DFT results

Crystal & Symmetry & Theory & Result \\
\hline
SrGaH5 & Pnma & DFT-r2SCAN & second-order elastic constant C44 13.0 GPa; second-order elastic constant C55 15.7 GPa; second-order elastic constant C66 20.1 GPa \\
ZnNdPO & R-3m & DFT-r2SCAN & second-order elastic constant C11 194 GPa; second-order elastic constant C12 74.6 GPa; second-order elastic constant C13 55.5 GPa; second-order elastic constant C33 182 GPa; second-order elastic constant C44 50.1 GPa; second-order elastic constant C14 -0.6 GPa \\
CuRhZr2 & P21/m & DFT-r2SCAN & second-order elastic constant C46 0.1 GPa \\
C12H12Br3N2Sb & P-1 & r²SCAN+rVV10 & second-order elastic constant C44 2.0 GPa; second-order elastic constant C55 2.7 GPa; second-order elastic constant C66 22.5 GPa; second-order elastic constant C14 0.4 GPa; second-order elastic constant C15 1.0 GPa; second-order elastic constant C16 21.0 GPa \\
Ca3Sr3Ba2 & Pmmm & DFT-r2SCAN & second-order elastic constant C44 10.5 GPa; second-order elastic constant C55 10.7 GPa; second-order elastic constant C66 9.6 GPa \\
Ti5TaC6 & C2/m & DFT-r2SCAN & second-order elastic constant C46 4.8 GPa \\
In4Sb3P & Pmm2 & r²SCAN+rVV10 & second-order elastic constant C44 31.9 GPa; second-order elastic constant C55 32.0 GPa; second-order elastic constant C66 16.2 GPa \\
CdO & P63mc & DFT-r2SCAN & second-order elastic constant C11 135 GPa; second-order elastic constant C12 106 GPa; second-order elastic constant C13 90.7 GPa; second-order elastic constant C33 128 GPa; second-order elastic constant C44 15.6 GPa \\
hydrohalite (NaCl·2H2O) & - & r²SCAN+rVV10 & second-order elastic constant C44 9.8 GPa; second-order elastic constant C55 6.8 GPa; second-order elastic constant C66 6.6 GPa; second-order elastic constant C15 1.4 GPa; second-order elastic constant C25 3.2 GPa; second-order elastic constant C35 -0.3 GPa \\
AlMnTeO6 & C2/c & r²SCAN+U & second-order elastic constant C11 354 GPa; second-order elastic constant C12 145 GPa; second-order elastic constant C13 93.1 GPa; second-order elastic constant C22 303 GPa; second-order elastic constant C23 85.4 GPa; second-order elastic constant C33 232 GPa \\
Ca3Hf2ZrN6 & C2/m & DFT-r2SCAN & second-order elastic constant C11 392 GPa; second-order elastic constant C12 88.6 GPa; second-order elastic constant C13 72.7 GPa; second-order elastic constant C22 392 GPa; second-order elastic constant C23 72.9 GPa; second-order elastic constant C33 363 GPa \\
Sc3NiIr2 & P-3m1 & DFT-r2SCAN & second-order elastic constant C11 243 GPa; second-order elastic constant C12 117 GPa; second-order elastic constant C13 103 GPa; second-order elastic constant C33 252 GPa; second-order elastic constant C44 49.2 GPa; second-order elastic constant C14 -17.8 GPa \\
RbSmC2O6 & C2/c & DFT-r2SCAN & second-order elastic constant C44 14.2 GPa; second-order elastic constant C55 23.2 GPa; second-order elastic constant C66 69.3 GPa; second-order elastic constant C15 5.6 GPa; second-order elastic constant C25 -4.1 GPa; second-order elastic constant C35 7.6 GPa \\
In3PtSr3 & C2/m & DFT-r2SCAN & second-order elastic constant C46 3.3 GPa \\
Mg2PdSi2 & C2/m & DFT-r2SCAN & second-order elastic constant C11 148 GPa; second-order elastic constant C12 57.8 GPa; second-order elastic constant C13 85.3 GPa; second-order elastic constant C22 167 GPa; second-order elastic constant C23 59.8 GPa; second-order elastic constant C33 128 GPa \\
Ir5CrMo2 & Amm2 & DFT-r2SCAN & second-order elastic constant C11 611 GPa; second-order elastic constant C12 173 GPa; second-order elastic constant C13 183 GPa; second-order elastic constant C22 613 GPa; second-order elastic constant C23 174 GPa; second-order elastic constant C33 573 GPa \\